ordered Mg0.5Zn0.5Se (No. 115), Mo substituting for Mg (Mo(Mg)), ordered alloy by r2SCAN+rVV10 → shortest Mo–Se bond length, q = +2 2.44 angstrom, Mo displacement from the ideal lattice site, charge state +2 0.01 angstrom, shortest Mo–Se bond length, q = +1 2.52 angstrom, Mo displacement from the ideal lattice site, charge state +1 0.04 angstrom, shortest Mo–Se bond length, q = -1 2.65 angstrom, Mo displacement from the ideal lattice site, charge state -1 0.10 angstrom